First-principles data

formula; symmetry; case; functional; remark; result
CoSi; P213; V_Si–C complex, C next to 7 Co; RPBE on rescaled r2SCAN geometries; not checked against measurements; "binding energy Eb between the vacancy and the C interstitial (zero-point vibrations omitted, positive if binding is favourable) 2.72 eV; C–vacancy binding energy (relative to interstitial C, positive for attraction, with r2SCAN ZPE correction) 2.79 eV"
Ti; P63/mmc; vacancy-trapped carbon, C next to 6 Ti; r2SCAN+rVV10 on rescaled r2SCAN geometries; "not checked against measurements; a site further from the vacancy may bind it more"; "binding energy Eb between the vacancy and the C interstitial (zero-point vibrations omitted, positive if binding is favourable) -0.02 eV; C–vacancy binding energy (relative to interstitial C, positive for attraction, with r2SCAN ZPE correction) -0.02 eV"
NiAl; Pm-3m; V_Ni–C complex, C next to 1 Ni and 4 Al; PBEsol on rescaled r2SCAN geometries; not checked against measurements; "binding energy Eb between the vacancy and the C interstitial (zero-point vibrations omitted, positive if binding is favourable) 0.39 eV; C–vacancy binding energy (relative to interstitial C, positive for attraction, with r2SCAN ZPE correction) 0.41 eV"
TaN; P-6m2; V_Ta–C complex, C next to 1 N, host N displaced off the lattice sites; r2SCAN+rVV10 on rescaled r2SCAN geometries; not checked against measurements; "binding energy Eb between the vacancy and the C interstitial (zero-point vibrations omitted, positive if binding is favourable) 3.06 eV; C–vacancy binding energy (relative to interstitial C, positive for attraction, with r2SCAN ZPE correction) 3.07 eV"
Ni3Si; Pm-3m; V_Ni–C complex, C next to 5 Ni; r2SCAN; not checked against measurements; "binding energy Eb between the vacancy and the C interstitial (zero-point vibrations omitted, positive if binding is favourable) 0.53 eV; interstitial C–vacancy binding energy including zero-point energy (positive = attractive) 0.54 eV"
RhAl; Pm-3m; C trapped at a vacancy of Al, C next to 1 Al and 4 Rh; PBEsol on rescaled r2SCAN geometries; not checked against measurements; "binding energy Eb between the vacancy and the C interstitial (zero-point vibrations omitted, positive if binding is favourable) 0.67 eV; C–vacancy binding energy (relative to interstitial C, positive for attraction, with r2SCAN ZPE correction) 0.69 eV"
TiAl; P4/mmm; V_Al–C complex, C next to 4 Ti and 1 Al; r2SCAN+rVV10 on rescaled r2SCAN geometries; "not checked against measurements; run without spin, though r2SCAN would give the crystal moments"; "binding energy Eb between the vacancy and the C interstitial (zero-point vibrations omitted, positive if binding is favourable) 0.20 eV; C–vacancy binding energy (relative to interstitial C, positive for attraction, with r2SCAN ZPE correction) 0.21 eV"
TiSi2; Fddd; V_Si–C complex, C next to 3 Si and 1 Ti; RPBE on rescaled r2SCAN geometries; not checked against measurements; "binding energy Eb between the vacancy and the C interstitial (zero-point vibrations omitted, positive if binding is favourable) 1.36 eV; C–vacancy binding energy (relative to interstitial C, positive for attraction, with r2SCAN ZPE correction) 1.37 eV"
Ni2Al3; P-3m1; V_Ni–C complex, C next to 4 Al; RPBE on rescaled r2SCAN geometries; not checked against measurements; "binding energy Eb between the vacancy and the C interstitial (zero-point vibrations omitted, positive if binding is favourable) 0.92 eV; C–vacancy binding energy (relative to interstitial C, positive for attraction, with r2SCAN ZPE correction) 0.96 eV"
RuAl; Pm-3m; V_Ru–C complex, C next to 2 Al and 3 Ru; r2SCAN+rVV10 on rescaled r2SCAN geometries; "not checked against measurements; a site further from the vacancy may bind it more"; "binding energy Eb between the vacancy and the C interstitial (zero-point vibrations omitted, positive if binding is favourable) 0.01 eV; C–vacancy binding energy (relative to interstitial C, positive for attraction, with r2SCAN ZPE correction) 0.01 eV"
Rh; Fm-3m; C trapped at a vacancy, C next to 5 Rh; r2SCAN+rVV10 on rescaled r2SCAN geometries; not checked against measurements; "binding energy Eb between the vacancy and the C interstitial (zero-point vibrations omitted, positive if binding is favourable) 0.55 eV; C–vacancy binding energy (relative to interstitial C, positive for attraction, with r2SCAN ZPE correction) 0.55 eV"
Co; Fm-3m; C trapped at a vacancy, ferromagnetic, C next to 5 Co; r2SCAN on rescaled RPBE geometries; "not checked against measurements; this functional tends to overestimate metals' moments"; "binding energy Eb between the vacancy and the C interstitial (zero-point vibrations omitted, positive if binding is favourable) 0.35 eV; C–vacancy binding energy (relative to interstitial C, positive for attraction, including RPBE zero-point energy) 0.36 eV"
Ni3Al; Pm-3m; C trapped at a vacancy of Al, C next to 6 Ni; PBEsol on rescaled r2SCAN geometries; "not checked against measurements; run without spin, though r2SCAN would give the crystal moments"; "binding energy Eb between the vacancy and the C interstitial (zero-point vibrations omitted, positive if binding is favourable) 0.17 eV; C–vacancy binding energy (relative to interstitial C, positive for attraction, with r2SCAN ZPE correction) 0.18 eV"
W; Im-3m; C trapped at a vacancy, C next to 5 W; r2SCAN+rVV10 on rescaled r2SCAN geometries; not checked against measurements; "binding energy Eb between the vacancy and the C interstitial (zero-point vibrations omitted, positive if binding is favourable) 2.18 eV; C–vacancy binding energy (relative to interstitial C, positive for attraction, with r2SCAN ZPE correction) 2.20 eV"
Nb; Im-3m; vacancy-trapped carbon, C next to 6 Nb; PBEsol on rescaled r2SCAN geometries; not checked against measurements; "binding energy Eb between the vacancy and the C interstitial (zero-point vibrations omitted, positive if binding is favourable) 0.41 eV; C–vacancy binding energy (relative to interstitial C, positive for attraction, with r2SCAN ZPE correction) 0.41 eV"
Fe; Im-3m; vacancy-trapped carbon, ferromagnetic, C next to 5 Fe; RPBE; not checked against measurements; "binding energy Eb between the vacancy and the C interstitial (zero-point vibrations omitted, positive if binding is favourable) 0.46 eV; interstitial C–vacancy binding energy including zero-point energy (positive = attractive) 0.48 eV"